Calculated properties

formula  symmetry  system  theory  result
LaFeIrSi2  F222  F222 order  PET-OMat-S (machine-learned potential)  cell volume per atom 17.1 Å³ per atom
LuOPZn  #166  -  GGA-PBEsol  heat of formation -1.87 eV per atom
C6H2B2Cl2Se4  #2  -3% biaxial strain in the (001) plane  HSE06+D3(BJ)  calculated electronic band gap 3.78 eV
Fe4ReV  #216  +2% biaxial strain in the (001) plane  MACE-MPA-0 (machine-learned potential)  energy relative to the unstrained structure 10.23 meV/atom; mean in-plane normal stress in the tension-positive convention 6.550 GPa
As2Ba5OSe  #123  -  MS1  calculated electronic band gap 1.01 eV
O5PdRaSr2  #71  -1.6% uniaxial strain along [010]  r2SCAN meta-GGA  d_max from Ra to its first coordination shell 2.968 Å; mean transverse strain ε_trans 0.326 %
chromium(II) oxide  #131  -0.8% biaxial strain in the (001) plane  WC  net magnetization 0.00 μB per atom
C5H3BrN2Te2  #1  at 4 GPa  PET-MAD-S 1.6+D3(BJ) (machine-learned potential)  cell volume per atom 13.5 Å³ per atom
fluorite-type platinum dialuminide  -  +2% uniaxial strain along [111]  GGA-PBEsol  density of states within about 0.2 eV of the Fermi energy 0.395 states/eV per atom; average band velocity magnitude at EF 9.858 10⁵ m/s; energy relative to the unstrained structure 3.230 meV/atom; applied uniaxial stress (σ > 0 for tension) 2.794 GPa
CdF2  Pnma  +1% biaxial strain in the (010) plane  SevenNet-l3i5+D3(BJ) (machine-learned potential)  energy relative to the unstrained structure 0.976 meV/atom; mean in-plane normal stress in the tension-positive convention 1.247 GPa
KPb2Rb3Zn2  #6  -2.25% biaxial strain in the (001) plane  r2SCAN meta-GGA  calculated electronic band gap 0.47 eV
Cu3RuTi2  #65  -  GGA-PBEsol  calculated density 8.166 g cm⁻³; ⟨dNN⟩ 2.520 Å; lattice constant a 3.601 Å; lattice parameter b 11.02 Å; lattice parameter c 3.969 Å; ⟨d⟩ from the Ru site to its 8 NNs 2.579 Å
copper(I) vanadate  #121  -  GGA-PBEsol  cell volume per atom 11.4 Å³ per atom
N3NbTaV  #156  +1.5% biaxial strain in the (0001) plane  r2SCAN meta-GGA  strain perpendicular to the (0001) plane -0.471 %
TaZn7  #225  +3% uniaxial strain along [111]  WC  density of states within about 0.2 eV of the Fermi energy 0.301 states/eV per atom
Al3Y2  #63  -  r2SCAN meta-GGA  calculated density 3.849 g cm⁻³; ⟨dNN⟩ 2.828 Å; lattice constant a 3.597 Å; lattice parameter b 27.50 Å; lattice parameter c 4.514 Å; avg. 1NN shell distance (Al site) 2.640 Å